At the HSE06 level, Sc4CP2 (Pbam) shows a density of states N(E) averaged over approximately E_F ± 0.4 eV of 0.525 states/eV per atom.
At the rev-vdW-DF2 level, a niobium substitutional in 2H-silver (6.25% Nb substitution) shows a density of states N(E) averaged over approximately E_F ± 0.4 eV of 0.416 states/eV per atom.
At the GAM level, a neutral As interstitial in Bi4As3 (R-3m) (28-atom cell) shows a density of states N(E) averaged over approximately E_F ± 0.4 eV of 0.510 states/eV per atom.
According to r2SCAN+SOC, C substituting for N (next to 3 Nb and 3 Ta) in HfTaNb4N6 (P-6m2) (1 in 24) has a density of states N(E) averaged over approximately E_F ± 0.4 eV of 0.260 states/eV per atom.
At the r2SCAN level, Cr substituting for Mo (site 1 of 4) in TaMo4CN4 (P3m1) (25% Cr) shows a density of states N(E) averaged over approximately E_F ± 0.4 eV of 0.501 states/eV per atom.
According to PBEsol, a platinum dopant on a rhodium site in ScRhSi3 (#65) (10% Pt substitution) has a density of states N(E) averaged over approximately E_F ± 0.4 eV of 0.435 states/eV per atom.
At the SOGGA level, a neutral gallium-on-iridium antisite (8-fold site) in La3Ir3Ga2 (#11) (32-atom host supercell) shows a density of states N(E) averaged over approximately E_F ± 0.4 eV of 0.674 states/eV per atom.
At the PBEsol level, a neutral interstitial hydrogen atom in NiAg8 (#139) (27-atom host supercell) shows a density of states N(E) averaged over approximately E_F ± 0.4 eV of 0.334 states/eV per atom.
At the r2SCAN+SOC level, Al substituting for Ga in Sc4Rh2Ga (R-3m) (1 in 4) shows a density of states N(E) averaged over approximately E_F ± 0.4 eV of 0.562 states/eV per atom.
At the vdW-DF3-opt1 level, a bismuth dopant on a tungsten site in ditungsten boride (#140) (site fraction 1/16) shows a density of states N(E) averaged over approximately E_F ± 0.4 eV of 0.518 states/eV per atom.
At the vdW-DF2 level, Mn substituting for Cu (next to 6 Cu and 6 Ir) in Ir3PtCu4 (C2/m) (1 in 16) shows a density of states N(E) averaged over approximately E_F ± 0.4 eV of 1.040 states/eV per atom, a spin polarization near E_F of 3.73 % and a largest atomic spin magnetic moment of 3.188 Bohr magnetons.
According to HSE06, Sr3Pd4Sn7 (#2) has a density of states N(E) averaged over approximately E_F ± 0.4 eV of 0.374 states/eV per atom.
According to r2SCAN+SOC, a germanium dopant on a carbon site (site 6 of 6) in Ta2NbSi3C6 (#156) (site fraction 1/24) has a density of states N(E) averaged over approximately E_F ± 0.4 eV of 0.211 states/eV per atom.
According to r2SCAN, an indium dopant on an aluminum site in Fe4AlSi3 (#123) (site fraction 1/4) has a density of states N(E) averaged over approximately E_F ± 0.4 eV of 0.448 states/eV per atom.
According to optB88-vdW, a ruthenium dopant on a titanium site in Ti2InN MAX phase (site fraction 1/16) has a density of states N(E) averaged over approximately E_F ± 0.4 eV of 0.563 states/eV per atom.
At the r2SCAN level, an aluminum dopant on a germanium site (site 2 of 7) in SnGe6 (#44) (site fraction 1/24) shows a density of states N(E) averaged over approximately E_F ± 0.4 eV of 0.132 states/eV per atom.